amorphous phase of In-Ga-Zn-O with 2:3:1 cation stoichiometry, O atom (bonded to 2 In and 1 Ga at 1.81 to 2.15 Å), defect-free, quenched sample 8
functional: r²SCAN
remark: such values missed their lab check; a learned potential made the glass
¹⁷O C_Q: 5.27 MHz
EFG asymmetry parameter η: 0.58

amorphous phase of In-Ga-Zn-O with 3:2:1 cation stoichiometry, O atom (bonded to 4 In at 2.14 to 2.33 Å), defect-free, quenched sample 7
functional: r²SCAN
remark: such values missed their lab check; a learned potential made the glass
¹⁷O C_Q: 2.16 MHz
EFG asymmetry parameter η: 0.87

amorphous In-Ga mixed oxide with a molar In-to-Ga ratio of 1:2, O atom (bonded to 2 In and 1 Ga; 3.02 Å from the defect) at an O vacancy (charge +2; the missing O was bonded to 2 In and 1 Ga; nearest metals In at 2.1 Å, Ga at 2.2 Å, In at 2.5 Å, In at 2.9 Å and In at 3.1 Å)
functional: r²SCAN
remark: such values missed their lab check; a learned potential made the glass; includes a lasting rearrangement of the glass
¹⁷O C_Q: 6.24 MHz
EFG asymmetry parameter η: 0.59

amorphous phase of In-Ga-Zn-O with 1:2:1 cation stoichiometry, O atom (bonded to 2 In and 1 Zn at 1.98 to 2.10 Å), defect-free, quenched sample 5
functional: r²SCAN
remark: such values missed their lab check; a learned potential made the glass
¹⁷O C_Q: 5.66 MHz
EFG asymmetry parameter η: 0.58

amorphous In-Ga mixed oxide with a molar In-to-Ga ratio of 1:1, O atom (bonded to 3 Ga; 3.33 Å from the defect) at interstitial H (charge -1; as a hydroxyl; nearest metals Ga at 2.3 Å, Ga at 2.5 Å, In at 2.5 Å, In at 3.2 Å and In at 3.2 Å)
functional: HSE06 on r2SCAN geometries
remark: such values missed their lab check; a learned potential made the glass; metals trap two of the electrons, and in HSE06 such forms are almost never as stable as charge +1; includes a lasting rearrangement of the glass
¹⁷O C_Q: 6.94 MHz

amorphous Ga-Zn mixed oxide with a molar Ga-to-Zn ratio of 1:1, O atom (bonded to 2 Ga and 2 Zn; 4.00 Å from the defect) at interstitial H (charge +1; as a hydroxyl; nearest metals Zn at 2.4 Å, Zn at 2.5 Å, Zn at 2.5 Å, Ga at 3.0 Å and Zn at 3.0 Å)
functional: r²SCAN
remark: such values missed their lab check; a learned potential made the glass
¹⁷O C_Q: 1.40 MHz
EFG asymmetry parameter η: 0.77

glassy Ga2O3, O atom (bonded to 3 Ga; 3.10 Å from the defect) at an O vacancy holding one H (charge +1; as H on metal; the missing O was bonded to 3 Ga; nearest metals Ga at 1.9 Å, Ga at 1.9 Å, Ga at 2.2 Å, Ga at 3.2 Å and Ga at 3.4 Å)
functional: HSE06 on r2SCAN geometries
remark: such values missed their lab check; a learned potential made the glass
¹⁷O C_Q: 5.23 MHz

amorphous In-Zn mixed oxide with a molar In-to-Zn ratio of 1:2, O atom (bonded to 1 In and 3 Zn; 2.46 Å from the defect) at an O vacancy (charge +2; the missing O was bonded to 4 Zn; nearest metals Zn at 2.0 Å, Zn at 2.4 Å, Zn at 2.8 Å, Zn at 2.8 Å and Zn at 3.1 Å)
functional: r²SCAN
remark: such values missed their lab check; a learned potential made the glass; includes a lasting rearrangement of the glass; the sign means little, as η is near 1
¹⁷O C_Q: 4.43 MHz
EFG asymmetry parameter η: 0.90

amorphous In-Zn mixed oxide with a molar In-to-Zn ratio of 2:1, O atom (bonded to 2 In and 2 Zn at 1.93 to 2.32 Å), defect-free, quenched sample 7
functional: HSE06 on r2SCAN geometries
remark: such values missed their lab check; a learned potential made the glass
¹⁷O C_Q: -3.61 MHz

amorphous Ga-Zn oxide (Ga:Zn = 1:5), O atom (bonded to 1 Ga and 2 Zn; 3.60 Å from the defect) at interstitial H (charge -1; as H on metal; nearest metals Zn at 1.7 Å, Zn at 1.7 Å, Zn at 2.2 Å, Zn at 2.8 Å and Zn at 3.4 Å)
functional: LAK on r2SCAN geometries
remark: such values missed their lab check; a learned potential made the glass; usually not the lowest form at this charge
¹⁷O C_Q: -4.47 MHz

amorphous phase of In-Ga-Zn-O with 4:1:1 cation stoichiometry, O atom (bonded to 4 In; 3.70 Å from the defect) at interstitial H (charge -1; as a hydroxyl; nearest metals In at 2.5 Å, In at 2.7 Å, In at 2.8 Å, In at 3.2 Å and In at 3.3 Å)
functional: r²SCAN
remark: such values missed their lab check; a learned potential made the glass; metals trap two of the electrons, and in HSE06 such forms are almost never as stable as charge +1; includes a lasting rearrangement of the glass
¹⁷O C_Q: 1.73 MHz
EFG asymmetry parameter η: 0.28

amorphous In-Zn oxide (In:Zn = 1:1), O atom (bonded to 3 In and 1 Zn; 3.71 Å from the defect) at interstitial H (charge +1; as a hydroxyl; nearest metals Zn at 2.2 Å, In at 2.6 Å, In at 2.7 Å, In at 2.7 Å and In at 2.9 Å)
functional: LAK on r2SCAN geometries
remark: such values missed their lab check; a learned potential made the glass
¹⁷O C_Q: -2.09 MHz